DFT results

Compound; Case; Method; Remark; Thermochemical threshold at 0 K [eV]
gas-phase ion-pair dissociation e⁻ + VO2Cl → VO2⁺ + Cl⁻ + e⁻; -; r2SCAN-D4//ωB97X-D3(BJ); not checked against measurements; 9.46
gas-phase EI fragmentation AsOI + e⁻ → [AsO]⁺ + I + 2e⁻; -; PBE0-D3(BJ)//ωB97X-D3(BJ); not checked against measurements; 10.78
the gas-phase dissociative electron attachment e⁻ + SrMe → Sr + CH3⁻; -; CCSD(T)//ωB97X-D3(BJ); not checked against measurements; 1.28
gas-phase dissociative electron attachment e⁻ + Cu(NMe2) → Cu⁻ + NMe2; -; r2SCAN-D4//ωB97X-D3(BJ); not checked against measurements; 0.65
gas-phase ion-pair dissociation e⁻ + MoF3(NH2) → MoF2(NH2)⁺ + F⁻ + e⁻; -; CCSD(T)//ωB97X-D3(BJ); not checked against measurements; 9.59
gas-phase dissociative electron attachment e⁻ + Hguan → guan⁻ + H; parent molecule: N,N'-diisopropyl-N'',N''-dimethylguanidine, guan: the neutral radical of the N,N'-diisopropyl-2-dimethylamidoguanidinato ligand; ωB97M-V//ωB97X-D3(BJ); not checked against measurements; 2.11
the gas-phase dissociative electron attachment e⁻ + Mg(OMe)2 → Mg(OMe)⁻ + OCH3; -; ωB97M-V//ωB97X-D3(BJ); not checked against measurements; 2.80
gas-phase dissociative electron capture by [TiF4(thf)] producing a free F atom and [TiF3(thf)]⁻ in the form of a weakly bound ion–molecule complex; thf: tetrahydrofuran; r2SCAN-D4//ωB97X-D3(BJ); "not checked against measurements; a ground state's spin is unsure"; 5.59
SbHI + H⁻ channel of DEA to gaseous SbH2I; -; B2GP-PLYP-D3(BJ)//ωB97X-D3(BJ); not checked against measurements; 2.06
gas-phase dissociative ionization e⁻ + BMe(NMe2)2 → BMe(NMe2) + NMe2⁺ + 2 e⁻; -; B2GP-PLYP-D3(BJ)//ωB97X-D3(BJ); "not checked against measurements; a ground state's spin is unsure; the ion is taken intact, though it has a lower isomer"; 13.40
gas-phase ion-pair formation e⁻ + ZnEt(NEt2) → Zn(NEt2)⁻ + C2H5⁺ + e⁻; -; B2GP-PLYP-D3(BJ)//ωB97X-D3(BJ); not checked against measurements; 9.77
the gas-phase dissociative ionization e⁻ + CH3CHF → C2H3F + H⁺ + 2 e⁻; parent molecule: 1-fluoroethyl radical; r2SCAN-D4//ωB97X-D3(BJ); not checked against measurements; 15.34
dissociative electron ionisation of an isolated ReI molecule (products: Re, I⁺, 2 e⁻); -; ωB97M-V//ωB97X-D3(BJ); "not checked against measurements; includes a large, rough spin-orbit shift; a ground state's spin is unsure"; 12.02
the gas-phase dissociative electron attachment e⁻ + Si2H5Cl → SiH3SiHCl + H⁻; parent molecule: chlorodisilane; r2SCAN-D4//ωB97X-D3(BJ); not checked against measurements; 2.88
the gas-phase dissociative electron attachment e⁻ + RuF6 → RuF5 + F⁻; -; ωB97M-V//ωB97X-D3(BJ); not checked against measurements; -1.79
gas-phase dissociative ionization e⁻ + ZnH(SiMe3) → ZnH + SiMe3⁺ + 2 e⁻; -; CCSD(T)//ωB97X-D3(BJ); not checked against measurements; 9.27
gas-phase EI fragmentation GeH3(CF3) + e⁻ → [GeH2(CF3)]⁺ + H + 2e⁻; -; CCSD(T)//ωB97X-D3(BJ); not checked against measurements; 12.10
Sn(NH2)2 + F⁻ channel of DEA to gaseous SnF(NH2)2; -; ωB97M-V//ωB97X-D3(BJ); not checked against measurements; -0.21
the gas-phase ion-pair formation e⁻ + SiH3(dmae) → SiH3⁻ + dmae⁺ (rearranged) + e⁻; dmae: 2-dimethylaminoethoxo; r2SCAN-D4//ωB97X-D3(BJ); not checked against measurements; 8.14
process e⁻ + TiCl3(NH2) → TiCl3 + NH2⁻ (dissociative attachment, gas phase); -; PBE0-D3(BJ)//ωB97X-D3(BJ); not checked against measurements; 2.74
gas-phase dissociative ionization e⁻ + GaHMe → GaH⁺ + CH3 + 2 e⁻; -; B2GP-PLYP-D3(BJ)//ωB97X-D3(BJ); not checked against measurements; 9.81
dissociative electron attachment to gas-phase IrFCl2 yielding IrFCl⁻ + Cl; -; PBE0-D3(BJ)//ωB97X-D3(BJ); not checked against measurements; -0.11
gas-phase EI fragmentation GaF3(CO) + e⁻ → [GaF2(CO)]⁺ + F + 2e⁻; -; ωB97M-V//ωB97X-D3(BJ); not checked against measurements; 13.52
gas-phase ion-pair formation e⁻ + GeMe(NH2)2 → Ge(NH2)2⁺ + CH3⁻ + e⁻; -; r2SCAN-D4//ωB97X-D3(BJ); not checked against measurements; 9.64